DFT results

Formula & Symmetry & Case & Functional & Remark & Work function [eV] & lab value \\
\hline
trigonal HfNbCSn & P$\bar{3}$m1, no. 164 & (11$\bar{2}$0) surface, slab thickness = 6.5 Å & SG4 & - & 3.62 & - \\
monoclinic Pt$_{4}$Cu$_{3}$Al & C2/m, no. 12 & (100) surface, slab thickness = 5.9 Å & DFT-PBEsol & - & 5.18 & - \\
tetragonal GaSnBi & I4mm, no. 107 & (100) surface, slab thickness = 12.0 Å & DFT (r2SCAN) & - & 4.09 & - \\
monoclinic Pd$_{8}$Cu$_{3}$ & C2/m, no. 12 & (100) surface, slab thickness = 8.3 Å & DFT (r2SCAN) & - & 4.90 & - \\
beta-Co & - & (111) surface, slab thickness = 6.0 Å & MVS & - & 5.02 & Co (fcc, Fm-3m): work function 5 eV \\
hexagonal ordered Nb$_{2}$BSn$_{0.5}$Ge$_{0.5}$ & P$\bar{6}$m2, no. 187 & (11$\bar{2}$0) surface, slab thickness = 4.9 Å & HISS & - & 3.94 & - \\
tetragonal NiSe & P4$_{2}$/mnm, no. 136 & (101) surface, slab thickness = 9.3 Å & DFT (LDA) & - & 5.34 & - \\
tetragonal Cs$_{2}$CuAuCl$_{2}$Br$_{4}$ & I4/mmm, no. 139 & (100) surface, slab thickness = 3.7 Å & DFT-PBEsol & - & 5.00 & - \\
hexagonal Sr$_{6}$ZnBi$_{2}$ & P$\bar{6}$2m, no. 189 & (10$\bar{1}$0) surface, slab thickness = 15.3 Å & hybrid DFT (HSE06) & - & 2.51 & - \\
ordered GaTe$_{0.25}$Se$_{0.25}$S$_{0.5}$ & - & neutral gallium monovacancy (VGa) (next to 1 Ga, 2 S and 1 Se) in a sheet, 32 atoms/cell & DFT (r2SCAN) & doubtful & 6.22 & - \\
NbPd$_{8}$ & - & (100)-oriented film, ~8 Å thick ({110} of the parent cubic lattice) & hybrid DFT (HSE06) & - & 4.70 & - \\
TiMo2 & P-3m1 & (0001) surface, 8.3 Å film & r2SCAN+rVV10+SOC & - & 3.88 & - \\